Simulation summary

[GGA-PBE] ordered Ga₀.₅Al₀.₅N, (112̄0)-oriented film, about 8 Å thick: VBM depth below vacuum = 5.68 eV